DFT results

Crystal & Space group & Method & Remark & Hole effective mass (harmonic mean over directions) [mₑ] \\
\hline
NbTlNa$_{2}$O$_{4}$ & I$\bar{4}$2m & DFT (PBEsol) & - & 1.957 \\
TlLiO & Pmmn & AM05 & doubtful & 0.577 \\